First-principles data

* GeW in P2_13, P-for-Ge substitution (P_Ge), doped with 6.25% phosphorus: PBE electronic DOS in a window of about ±0.4 eV centered on the Fermi energy 0.613 states/eV per atom
* Ni3Pd (100) in Pmmn, film thickness 6.2 Å: LDA vacuum work function 5.40 eV